{"formula": "PdAlSn", "sg": "F-43m", "xc": "vdW-DF-cx", "remark": "doubtful: it includes the strain energy of another functional's geometry", "energy of mixing from PdAl2 and PdSn2 in the Fm-3m structure [meV/atom]": 7.912}
{"formula": "Pd2Al3Sn", "sg": "Pn-3m", "xc": "SCAN+rVV10", "remark": "doubtful: it includes the strain energy of another functional's geometry", "energy of mixing from PdAl2 and PdSn2 in the Fm-3m structure [meV/atom]": 10.03}